Simulation summary

* HfGeO4 (I41/a): r²SCAN shifted to the HSE06 gap refractive index at 589 nm (E ⊥ c) 2.04, c-axis refractive index at 589 nm 1.99
* La₃Ir₂PtZn₃ (P6̄2m): DFT-r2SCAN mean Bader effective charge QB of La 1.44 e, mean Bader effective charge QB of Ir -1.60 e, mean Bader effective charge QB of Pt -1.42 e, mean Bader effective charge QB of Zn 0.10 e